Mg2In4AlZnSn4 (space group I222, no. 23)
functional: PBEsol
N(E) within ~0.4 eV of EF: 0.370 states/eV per atom
maximum phonon frequency at Γ (simulation cell): 236.1 cm⁻¹
mixing energy relative to MgIn2ZnSn2 and MgIn2AlSn2 in the Ibam structure: 1.228 meV per atom

Sr5Cu2O8 (space group I4/mmm, no. 139), lead incorporated on the strontium sublattice (Pb(Sr)) (site 2 of 2), sublattice concentration 1/15
functional: r²SCAN
substitution energy: 4.18 eV

Sr2PtSn6 (space group P-3m1, no. 164), (0001) face, d_slab = 18.0 Å
functional: PBEsol
remark: doubtful: the cells may differ in a second way, such as a distortion that only some of them made, so their differences needn't come from the stated change
surface energy γ: 0.73 J/m^2

Ba3Se2Po (space group P-3m1, no. 164), (10-10) face, d_slab = 4.1 Å
functional: r²SCAN
computed band-gap energy: 1.53 eV

Sr3Cu2O7 (space group I4/mmm), Ba substituting for Sr (9-fold site), 1 in 12
functional: PBEsol
substitution energy: 0.35 eV

FeCoAs4 (space group P2/m), neutral Co vacancy, 24-atom cell, from the pure elements
functional: r²SCAN
remark: doubtful: it includes the strain energy of another functional's geometry
formation energy E_f: 2.47 eV

HfTi4MoN6 (space group C2/m, no. 12), neutral interstitial oxygen (O(i)), calculated in a cell of 36 atoms
functional: HSE06
N(E) within ~0.4 eV of EF: 0.265 states/eV per atom

WTi2O6 (space group P-31m, no. 162), (10-10) face, d_slab = 17.2 Å
functional: PBEsol
N(E) within ~0.2 eV of EF: 0.556 states/eV per atom
near-EF spin polarization: 17.96 %
largest local magnetic moment (spin contribution): 0.277 μ_B

Ruddlesden-Popper Ba2SnO4 (space group I4/mmm), (100) surface, 4.2 Å film
functional: r²SCAN
EA: 1.73 eV

Ag4Al5 (space group I4/mmm, no. 139), (100) face, d_slab = 17.1 Å
functional: MGGAC
E_vac − EF: 4.42 eV

Cd2Zn4S3Se3 (space group P3m1, no. 156), phosphorus incorporated on the sulfur sublattice (P(S)) (site 1 of 3), sublattice concentration 1/12
functional: DD-PBE0
computed occupied-unoccupied gap: 0.000 eV

Ti2Al (space group P63/mmc, no. 194), (10-10) face, d_slab = 3.9 Å
functional: HSE12s
E_vac − EF: 3.98 eV

La3Pt2NiSn3 (space group P-62m)
functional: PBEsol
atomic volume: 22.6 Å^3/atom

MoGe5N8 (space group Pmma), close pair
functional: PET-OMat-S (machine-learned potential)
defect pairing energy (negative when pairing is favourable): -1.351 eV

Ge7SiC4 (space group P3m1), neutral Ge vacancy (site 2 of 7), 36-atom cell
functional: r²SCAN
largest host-atom relaxation distance: 0.466 angstrom

lutetium orthoaluminate (LuAlO3) (space group Imma, no. 74)
functional: DSH
computed max. energy gap near EF: 7.714 eV
computed occupied-unoccupied gap: 7.714 eV